Simulation summary

Q: What does HSE06 on r2SCAN geometries give for an O atom (bonded to 3 In and 2 Ga; 3.95 Å from the defect) at interstitial H (charge -1; as a hydroxyl; nearest metals Zn at 2.4 Å, Zn at 2.5 Å, In at 2.6 Å, Zn at 3.0 Å and Ga at 3.4 Å) in amorphous InGaZnO4 (a-InGaZnO4) (remark: such values missed their lab check; a learned potential made the glass; metals trap two of the electrons, and in HSE06 such forms are almost never as stable as charge +1; the sign means little, as η is near 1)?
A: The quadrupole coupling C_Q of ¹⁷O is 2.78 MHz.